Q: What does rev-vdW-DF2 give for solid Mo(C6H9N2O)2O2 (C6H9N2O has SMILES CC(C)([O-])n1cccn1) (molecular crystal, space group Cc, 2 formula units per primitive cell)?
A: The Mo-O bond length (avg.) is 1.845 angstrom, the Mo-N bond length (avg.) is 2.331 angstrom, the shortest intermolecular oxygen–hydrogen contact distance is 2.18 angstrom, the shortest intermolecular carbon–hydrogen contact distance is 2.65 angstrom, the shortest intermolecular oxygen–carbon contact distance is 3.06 angstrom and the shortest intermolecular molybdenum–carbon contact distance is 4.10 angstrom.

Q: What does rev-vdW-DF2 give for solid Mo(C11H19N2)O2Cl (C11H19N2 has SMILES CC(C)(C)c1cc(C(C)(C)C)[n-]n1) (molecular crystal, space group Cc, 4 formula units per primitive cell)?
A: The Mo-O bond length (avg.) is 1.710 angstrom, the Mo-Cl bond length (avg.) is 2.306 angstrom, the Mo-N bond length (avg.) is 2.075 angstrom, the shortest intermolecular oxygen–nitrogen contact distance is 2.76 angstrom, the nearest H–H distance between neighbouring molecules is 2.11 angstrom and the shortest intermolecular oxygen–hydrogen contact distance is 2.46 angstrom.